Crystal	Symmetry	System	Theory	Result	measured
HfZr3	P-6m2	(11-20) surface, 6.4 Å film	GGA-PBEsol	computed band gap 0.00 eV	-
Pb3SeTe2	P-3m1	(10-10) surface, 15.5 Å film	GGA-PBEsol	electron affinity (EA) 4.04 eV	-
In₂GaSb₂As(010) surface	Cm, no. 8	9.0 Å film	HSEsol	electron affinity (EA) 3.75 eV	-
α-Bi(112̄0) surface	-	13.7 Å film	PW91	computed band gap 0.00 eV	bulk Bi (R-3m): smallest direct gap 0.01 eV (semimetal, gap at L point, approximate)